At the transition-state theory on r2SCAN+rVV10 level, the reaction Zr-O + H2S → Zr-SH + H-O of one molecule with one Zr-O bond in non-crystalline ZrO$_{2}$ (at one 2.04 Å bond picked as typical, with the attacked Zr bonded to 6 O, and the leaving O to 3 Zr at angles of 106° and 142° to the bond) (remark: not checked against measurements; a learned potential made the glass; other bonds change too; the attacked bond doesn't fully break; no tunnelling or back reaction) shows a log10(A/s⁻¹) at 25 °C (ZPE term included in A) of 14.3, a log10(A/s⁻¹) at 400 °C (ZPE term included in A) of 13.6 and a log10(A/s⁻¹) at 900 °C (ZPE term included in A) of 13.4.

According to transition-state theory on r2SCAN+rVV10, the reaction Si-O + CH3OH → Si-OCH3 + H-O of one molecule with one Si-O bond in BPSG (Si$_{28}$B$_{6}$P$_{4}$O$_{75}$ model, Si:B:P = 14:3:2) (at one 1.6 Å bond picked as typical, with the attacked Si bonded to 4 O, and the leaving O to 2 Si at an angle of 138° to the bond) (remark: not checked against measurements; the glass is a bond-switching model; a higher saddle may lie on the way; no tunnelling or back reaction) has a log10(A/s⁻¹) at 900 °C (ZPE term included in A) of 13.3.

At the transition-state theory on r2SCAN+rVV10 level, the reaction Si-O + NH3 → Si-NH2 + H-O of one molecule with one Si-O bond in non-crystalline HfSiO$_{4}$ (at one 1.62 Å bond picked as typical, with the attacked Si bonded to 4 O, and the leaving O to 2 Si at an angle of 138° to the bond) (remark: not checked against measurements; a learned potential made the glass; other bonds change too; includes the molecule's move from another atom, where it may react more easily; no tunnelling or back reaction) shows a log10(A/s⁻¹) at 25 °C (ZPE term included in A) of 16.1, a log10(A/s⁻¹) at 400 °C (ZPE term included in A) of 14.7 and a log10(A/s⁻¹) at 900 °C (ZPE term included in A) of 14.3.

At the transition-state theory on r2SCAN+rVV10 level, the reaction Ge-Se + HCl → Ge-Cl + H-Se of one molecule with one Ge-Se bond in amorphous GeSe2 (at one 2.4 Å bond picked for a low product, with the attacked Ge bonded to 4 Se, and the leaving Se to 2 Ge at an angle of 79° to the bond) (remark: not checked against measurements; a learned potential made the glass; the highest of 3 saddles; no tunnelling or back reaction) shows a log10(A/s⁻¹) at 900 °C (ZPE term included in A) of 12.1.